crystal & system & method & remark & isotropic ¹¹B hyperfine coupling constant [MHz] & b(¹¹B) (A∥ = a + 2b) [MHz] \\
\hline
cubic boron nitride & boron-site iron (Fe$_{B}$), charge 0, spin 5/2, about Td symmetry, nucleus: B with 4 N at 1.55 to 1.57 Å, 4.44 Å from the atom with the most spin, mean of 12 alike & HSE06 & in a test radical the isotropic part was over 25% off the all-electron value & -0.06 & 0.29 \\